Calculated properties

1. Ag2InSeS2 [Cc], +2% biaxial strain in the (001) plane: DFT (r2SCAN) (remark: doubtful: the average over energy may be far from the value at the Fermi level itself, and can even change the other way) DOS near E_F (about ±0.4 eV) 0.483 states/eV per atom
2. trigonal Si₆C₅Sn [P3m1], at 0.5 gigapascals: rev-vdW-DF2 atomic volume 13 Å^3/atom
3. rhombohedral Si₃Ge₆C [R3m], +2% axial strain in the [0001] direction: DFT (r2SCAN) unit-cell parameter a 3.813 angstrom, c 47.81 angstrom, density 4.403 g/cc, average nearest-neighbour interatomic distance 2.278 angstrom, shortest Ge nearest-neighbour distance 2.285 angstrom, maximum first-shell Ge–neighbour separation r_max 2.497 angstrom
4. tetragonal SnBaCl₄ [P4/mmm]: PET-MAD-S 1.6 (machine-learned potential) atomic volume 30 Å^3/atom